First-principles data

FeAu2Cu (C2/m), at 3 GPa
functional: PET-OMat-S (machine-learned potential)
volume: 15.0 Å³ per atom

ordered NaTa₀.₅Nb₀.₅O₃ (P4/mmm), (001) in-plane biaxial strain of -1%
functional: HSE06@PBE
calculated band gap: 3.57 eV

BaI₂ (Fm3̄m)
functional: GW (G₀W₀@PBE)
calculated band gap: 5.46 eV

ordered Sn₀.₅Ge₀.₅Se (Pmc2₁), uniaxially strained by -4.5% along [100]
functional: GW (G₀W₀@PBEsol)
calculated smallest direct gap: 1.308 eV

PtHgO₂ (P2₁/c), uniaxially strained by +2% along [010]
functional: DFT (PBEsol)
energy relative to the unstrained cell: 0.606 meV/atom
uniaxial stress, positive in tension: 0.732 GPa

MgFeCr4O8 (Imm2), +0.75% uniaxial strain along [100]
functional: DFT (PBE)
volume: 10.6 Å³ per atom

Al2AsP (P3m1), -1.5% biaxial strain in the (10-10) plane
functional: SevenNet-0 (machine-learned potential)
lowest optical phonon at the zone centre (negative if imaginary): 93.16 cm⁻¹

RbAgCuBr₄ (P4₂/mmc)
functional: DFT (PBEsol)
density of states within about 0.4 eV of the Fermi level: 0.197 states/eV per atom
energy relative to the I-4m2 order: 0.412 meV/atom

In5AlN6 (P3m1)
functional: PBEsol+D3(BJ)
volume: 14.6 Å³ per atom

ZrTa3Si4 (Pmm2)
functional: PET-OMAD-S (machine-learned potential)
remark: without LO-TO splitting
highest zone-center phonon frequency: 417 cm⁻¹

PdNiTe₄ (P2/m), biaxially strained by +3% in the (001) plane, cell otherwise fixed
functional: PBE+D3(BJ)
mean distance to the nearest neighbour: 2.631 Å
shortest distance from Pd to its first shell of neighbours: 2.722 Å
longest distance from Pd to its first shell of neighbours: 2.725 Å

In₂Ga₃AlN₆ (Cm), (100) in-plane biaxial strain of -0.75%
functional: GFN1-xTB (tight binding)
volume: 14.0 Å³ per atom

Co3NiSi8 (Pm-3m), +1% uniaxial strain along [110]
functional: DFT-LDA
density of states within about 0.4 eV of the Fermi level: 0.298 states/eV per atom

ordered In₀.₇₅Ga₀.₂₅N (P4̄3m)
functional: GFN1-xTB (tight binding)
volume: 16.1 Å³ per atom

AgLiO (P4/mmm)
functional: SevenNet-0 (machine-learned potential)
elastic constant C44: 17.08 GPa
Poisson's ratio (Hill average): 0.299
longitudinal speed of sound in a polycrystal: 4.589 km/s
transverse speed of sound in a polycrystal: 2.457 km/s
elastic Debye temperature: 353.9 K

HfZrO4 (P-4m2), +4.5% shear strain between [001] and [110]
functional: optB88-vdW
calculated band gap: 4.33 eV